First-principles data

1. adsorbate-free wurtzite-type ZnO(10$\bar{1}$0), Cl atom (bonded to 2 Zn of the surface) of reacted HCl (split into Cl (on Zn) and H (on O)), coverage 0.75 per nm²: HSE06 ΔSCF on r2SCAN+rVV10 geometries (remark: its lab check passed, but had no case like this; other products may be lower) Cl 2p3/2 binding energy (referenced to the vacuum level of the adsorbate-free surface, calibrated to one measured line) 203.74 eV
2. CuAu-ordered GaAlAs2 (P-4m2), K on Ga's site, an ordered alloy: r²SCAN K–As nearest-neighbour bond length for charge +1 2.90 Å, magnitude of the K displacement from its lattice site for defect charge +1 0.97 Å, K–As nearest-neighbour bond length for charge -1 2.87 Å, magnitude of the K displacement from its lattice site for defect charge -1 0.98 Å, K–As nearest-neighbour bond length for charge -2 2.91 Å, magnitude of the K displacement from its lattice site for defect charge -2 0.90 Å
3. rutile GeO$_{2}$, clean (110) surface, ordered monolayer of the carboxylic acid C9H18O2 (R-COOH → RCOO* + H*, R = octyl, H* on a surface anion): rev-vdW-DF2 (remark: not checked against measurements; sensitive to the slab's thickness; a small difference, which magnifies errors; at one density or more, protons moved, so the layer isn't quite the equation's product) reaction energy per additional molecule as coverage goes from 3.74 to 4.20 nm⁻² (negative if favourable) -0.8 eV
4. β-silicon nitride, point defect Hg$_{Si}$, charge 0, spin 1, about Cs symmetry, nucleus: N with 2 Si at 1.65 to 1.67 Å and 1 Hg at 2.04 Å, 3.45 Å from the atom with the most spin, mean of 2 alike: HSE a$_{iso}$(¹⁴N) 2.08 MHz, ¹⁴N anisotropic hyperfine constant b (A∥ = a + 2b) 2.20 MHz, e²Qq/h (¹⁴N) -2.20 MHz, electric field gradient asymmetry parameter 0.72, spin density integrated over the atom's Voronoi cell 0.082 electrons, integrated s spin density inside the atomic PAW sphere 0.003 electrons